First-principles data

1. SrAuZn3 [I4mm]: r2SCAN zz component of the Au electric-field-gradient tensor in its principal axis system -9.26 ×10²¹ V/m², η_Q(Au) 0.00
2. SnZn12Au6 [#166]: r2SCAN zz component of the Au electric-field-gradient tensor in its principal axis system 7.16 ×10²¹ V/m², η_Q(Au) 0.39, magnitude of the Au quadrupole coupling constant 94.7 MHz, Au NQR frequency ν_NQR (highest line) 48.5 MHz
3. MgPdAuGa [Pmmm], 197Au Mössbauer spectrum: r2SCAN Mössbauer quadrupole splitting of gold 1.36 mm/s, zz component of the Au electric-field-gradient tensor in its principal axis system 12.8 ×10²¹ V/m², η_Q(Au) 0.00
4. MnMg2CaS4 [#139]: r2SCAN+SOC orbital magnetic moment of manganese with spins along c 0.006 μ_B, Mn orbital magnetic moment (spin quantization axis along [110]) 0.005 μ_B